Simulation summary

Compound  Symmetry  Functional  Result
Cu2TlAlS4  I-42m, tetragonal  PET-OMat-S (machine-learned potential)  elastic constant C44 38.10 GPa; Poisson's ratio from the Hill-averaged bulk and shear moduli 0.318; longitudinal sound velocity vl (polycrystalline) 4.564 km s⁻¹; polycrystalline shear wave velocity 2.360 km s⁻¹; Debye characteristic temperature from elastic data 286.6 K
In6GaSb2As5  R3m  PBEsol  elastic constant C44 22.40 GPa; Poisson's ratio from the Hill-averaged bulk and shear moduli 0.293; Vickers hardness (empirical model) 3.812 GPa; longitudinal sound velocity vl (polycrystalline) 3.921 km s⁻¹; polycrystalline shear wave velocity 2.122 km s⁻¹; Debye characteristic temperature from elastic data 229.2 K
RaSrF2  R-3m, rhombohedral  PET-MAD-S 1.6 (machine-learned potential)  elastic constant C44 16.32 GPa; Poisson's ratio from the Hill-averaged bulk and shear moduli 0.289; longitudinal sound velocity vl (polycrystalline) 3.677 km s⁻¹; polycrystalline shear wave velocity 2.003 km s⁻¹; Debye characteristic temperature from elastic data 212.0 K
Ti4PtCu  P4/mmm, tetragonal  PET-OMat-S (machine-learned potential)  elastic constant C44 89.85 GPa; Poisson's ratio from the Hill-averaged bulk and shear moduli 0.327; longitudinal sound velocity vl (polycrystalline) 5.092 km s⁻¹; polycrystalline shear wave velocity 2.582 km s⁻¹; Debye characteristic temperature from elastic data 343.3 K
Ga5PSb4  R3m  PET-OMAD-S (machine-learned potential)  elastic constant C44 24.25 GPa; Poisson's ratio from the Hill-averaged bulk and shear moduli 0.276; Vickers hardness (empirical model) 4.143 GPa; longitudinal sound velocity vl (polycrystalline) 4.061 km s⁻¹; polycrystalline shear wave velocity 2.258 km s⁻¹; Debye characteristic temperature from elastic data 250.3 K
Nb4Ru3Al  P4/mmm, tetragonal  PET-OMAD-S (machine-learned potential)  elastic constant C44 71.41 GPa; Poisson's ratio from the Hill-averaged bulk and shear moduli 0.354; longitudinal sound velocity vl (polycrystalline) 5.437 km s⁻¹; polycrystalline shear wave velocity 2.582 km s⁻¹; Debye characteristic temperature from elastic data 344.9 K
CsZnAs  P6_3/mmc, hexagonal  PET-OMAD-S (machine-learned potential)  elastic constant C44 15.91 GPa; Poisson's ratio from the Hill-averaged bulk and shear moduli 0.213; longitudinal sound velocity vl (polycrystalline) 3.519 km s⁻¹; polycrystalline shear wave velocity 2.124 km s⁻¹; Debye characteristic temperature from elastic data 225.5 K
NbRh2Zn  I4/mmm, tetragonal  PET-OMAD-S (machine-learned potential)  elastic constant C44 106.3 GPa; Poisson's ratio from the Hill-averaged bulk and shear moduli 0.331; longitudinal sound velocity vl (polycrystalline) 5.522 km s⁻¹; polycrystalline shear wave velocity 2.774 km s⁻¹; Debye characteristic temperature from elastic data 381.4 K
CaAg3Ga2  P6/mmm, hexagonal  PET-OMat-S (machine-learned potential)  elastic constant C44 23.89 GPa; Poisson's ratio from the Hill-averaged bulk and shear moduli 0.324; longitudinal sound velocity vl (polycrystalline) 3.881 km s⁻¹; polycrystalline shear wave velocity 1.983 km s⁻¹; Debye characteristic temperature from elastic data 241.7 K
V4Al3  I4/mmm  PET-OMat-S (machine-learned potential)  elastic constant C44 94.93 GPa; Poisson's ratio from the Hill-averaged bulk and shear moduli 0.283; longitudinal sound velocity vl (polycrystalline) 7.172 km s⁻¹; polycrystalline shear wave velocity 3.944 km s⁻¹; Debye characteristic temperature from elastic data 536.9 K
In2Al2AsP3  P-4m2, tetragonal  PET-OMAD-S (machine-learned potential)  elastic constant C44 44.71 GPa; Poisson's ratio from the Hill-averaged bulk and shear moduli 0.290; Vickers hardness (empirical model) 5.160 GPa; longitudinal sound velocity vl (polycrystalline) 5.373 km s⁻¹; polycrystalline shear wave velocity 2.923 km s⁻¹; Debye characteristic temperature from elastic data 339.3 K
CsSrBiBr6  P312  PET-OMat-S+D3(BJ) (machine-learned potential)  elastic constant C44 4.57 GPa; Poisson's ratio from the Hill-averaged bulk and shear moduli 0.348; longitudinal sound velocity vl (polycrystalline) 1.917 km s⁻¹; polycrystalline shear wave velocity 0.924 km s⁻¹; Debye characteristic temperature from elastic data 88.47 K
In4AlP4As  I-4m2, tetragonal  GFN1-xTB (tight binding)  elastic constant C44 28.69 GPa; Poisson's ratio from the Hill-averaged bulk and shear moduli 0.343; Vickers hardness (empirical model) 3.507 GPa; longitudinal sound velocity vl (polycrystalline) 4.669 km s⁻¹; polycrystalline shear wave velocity 2.284 km s⁻¹; Debye characteristic temperature from elastic data 259.3 K
Ni5SiAs  P4/mmm, tetragonal  SevenNet-l3i5 (machine-learned potential)  elastic constant C44 80.35 GPa; Poisson's ratio from the Hill-averaged bulk and shear moduli 0.351; longitudinal sound velocity vl (polycrystalline) 5.629 km s⁻¹; polycrystalline shear wave velocity 2.699 km s⁻¹; Debye characteristic temperature from elastic data 394.4 K
YSc2N  R-3m, rhombohedral  MACE-MPA-0 (machine-learned potential)  elastic constant C44 23.76 GPa; Poisson's ratio from the Hill-averaged bulk and shear moduli 0.280; longitudinal sound velocity vl (polycrystalline) 5.753 km s⁻¹; polycrystalline shear wave velocity 3.180 km s⁻¹; Debye characteristic temperature from elastic data 389.7 K
anti-K2NiF4-type Ca4As2O  -  PET-OMAD-S (machine-learned potential)  elastic constant C44 39.05 GPa; Poisson's ratio from the Hill-averaged bulk and shear moduli 0.208; longitudinal sound velocity vl (polycrystalline) 5.755 km s⁻¹; polycrystalline shear wave velocity 3.495 km s⁻¹; Debye characteristic temperature from elastic data 409.8 K